Simulation summary

Compound	Space group	Method	Clamped-ion dielectric permittivity ε(∞)	measured
diamond cubic Si	Fd-3m, cubic	r2SCAN0	10.6	electronic permittivity = 11.94 (300 K)